DFT results

## PbSnSSe (P4/mmm)
PBE results
formation enthalpy: -0.5 eV atom⁻¹

## In2YN3 (P-3m1)
PET-OMat-S (machine-learned potential) results
Voigt–Reuss–Hill shear modulus: 84.54 GPa
VRH-averaged elastic modulus E: 215.7 GPa
elastic stiffness constant C11: 302.1 GPa
elastic stiffness constant C12: 102.8 GPa
elastic stiffness constant C13: 86.50 GPa
elastic stiffness constant C33: 287.2 GPa